DFT results

HSE06 on r2SCAN geometries run on amorphous InGaZnO4 (cooled at 3 K/ps), O atom (bonded to 3 Ga; 3.96 Å from the defect) at interstitial H (charge -1; as a hydroxyl; nearest metals Ga at 2.6 Å, Ga at 2.6 Å, Zn at 3.1 Å, Zn at 3.1 Å and Zn at 3.2 Å) (remark: such values missed their lab check; a learned potential made the glass; metals trap two of the electrons, and in HSE06 such forms are almost never as stable as charge +1; includes a lasting rearrangement of the glass) finished: ¹⁷O QCC (C_Q) = 6.47 MHz
r2SCAN+rVV10 run on bare (110)-oriented molybdenum surface, surface Mo atom (bonded to 10 Mo, and to Co of the adsorbate; 0.1 Å above the adsorbate-free surface's top heavy atom) beside the adsorbed product of the step CoCp(CO)2 → Co(C5H5)(CO)* + CO*, adsorbate coverage of 0.89 per nm² (remark: the product may have lower forms) finished: lower end of the Mo–Mo bond-length range = 2.65 angstrom, maximum bond distance r_max(Mo–Mo) = 3.28 angstrom, molybdenum–cobalt bond distance to the adsorbate = 2.62 angstrom
r2SCAN+rVV10 run on amorphous SiO2 with 4.1 OH per nm², band of the bend of OH bonded to Si (mixed with the Si-O stretch of OH bonded to Si; motion of the slab's own bonds; the lower in wavenumber of 2 such; one mode per cell) at the reacting site before the step O-H* + O-SiH3* → (O)2SiH2* + H2 (earlier: SiH3(NiPr2) binds at O-H and loses NiPr2 as HNiPr2), 1.5 nm² cell (remark: such values missed their lab check in r2SCAN+rVV10; one small patch, and a learned potential made the glass) finished: harmonic frequency ω = 1052 cm^-1, ν̃_harm with H replaced by ²H = 1018 cm^-1
rev-vdW-DF2//r2SCAN+rVV10 run on initially clean Al(110) after adsorption of 26.7 F atoms per nm², reaction 1/2 F2(g) → F(surface), in-plane supercell area: 0.90 nm2 (remark: r2SCAN+rVV10 missed its lab check; a rebuilt layer, which a real surface needn't reach) finished: mean ΔE_rxn from zero up to this coverage = -4.69 eV, average reaction energy from 17.8 per nm² to this coverage = -4.84 eV
LAK on r2SCAN geometries run on amorphous In-Ga-Zn oxide (In:Ga:Zn = 1:3:2), O atom (bonded to 1 In, 1 Ga and 1 Zn at 1.82 to 2.07 Å), defect-free, quenched sample 7 (remark: such values missed their lab check; a learned potential made the glass; the sign means little, as η is near 1) finished: ¹⁷O QCC (C_Q) = 3.63 MHz
optB88-vdW//rev-vdW-DF2 run on H₂ on C₂H₅-precovered Ru(0001) (5.9 C₂H₅/nm²), periodic surface cell of 1.02 square nanometres (remark: the same calculation in rev-vdW-DF2 missed its lab check on clean surfaces; a stray imaginary mode, so a lower structure may lie near; an adsorbed state may be short-lived; it may split as it lands; it binds differently on the clean surface) finished: adsorption energy relative to that on the clean surface (positive = destabilized) = 0.34 eV
rev-vdW-DF2 run on solid Ga(PMe3)H3, P21/m molecular crystal with 2 formula units in the primitive unit cell (remark: this method missed its lab check on differences between like compounds) finished: vibrational zero-point energy of the vapour relative to the solid = -4.8 kJ mol⁻¹
r2SCAN ΔSCF on r2SCAN+rVV10 geometries run on (0001) face of AlN with three quarters of its outermost aluminum atoms bound to NH₂ and the remainder to NH₃, C atom (in C4HF5; bonded to 2 F and C) of reacted hexafluorobutadiene (split into C4HF5 (with H from the slab, on N) and F (with no bond to the surface)), adsorbate coverage of 1.00 per nm² (remark: its lab check passed, but had no case like this; the slab has an unscreened polarization field; the slab's own field lowers the top's lines by roughly 0.55 eV against the substrate's; other products may be lower) finished: C 1s XPS binding energy referred to the vacuum level of the surface before adsorption and calibrated to a single measured peak = 293.29 eV